First-principles data

Q: What does r2SCAN+rVV10 give for a gain peak (mostly the N-C stretch of CH2 bonded to C and N; the lower in wavenumber of 2 such) in the infrared difference spectrum (after less before, reacting groups only, field normal to the surface, 20 cm-1 line width) of the step Ge-H* + Hf(NEtMe)4 → Ge-Hf(NEtMe)3* + HNEtMe on (2×1)-reconstructed Ge(100) surface with each dimer atom capped by a single H (in-plane cell area of 1.3 nm²) (remark: the product may have lower forms)?
A: The harmonic wavenumber is 1175 cm-1.

Q: What does r2SCAN+rVV10 give for the band of the antisymmetric deformation of CH3 bonded to N (8 modes per cell) at the reacting site after the step O-SiMe3* + SiH(NMe2)3 → O-SiH(NMe2)2* + SiMe3(NMe2) (earlier: SiMe3(NMe2) binds at O-H and loses NMe2 as HNMe2) on hydroxylated α-cristobalite SiO$_2$(101) (single silanols, 4.9 OH/nm²) (in-plane cell area of 1.6 nm²) (remark: such values missed their lab check in r2SCAN+rVV10; the product may have lower forms)?
A: The harmonic wavenumber (intensity-weighted mean) is 1494 cm-1 and the harmonic wavenumber with D in place of H is 1073 cm-1.